Calculations on Ba2ZnS3 in Pnma with r²SCAN yield a density of 4.49 g/cm³, an energy above competing phases of -16 meV/atom and a cohesive energy of 4.36 eV/atom. In the lab, Ba2ZnS3 (Pnma) shows a density of 4.5 g/cm³ (orthorhombic, experimental).
With r²SCAN, we obtain for Mg2TiSiO6 in R3 a density of 3.87 g/cm³, an energy above competing phases of 85 meV/atom and a cohesive energy of 6.05 eV/atom.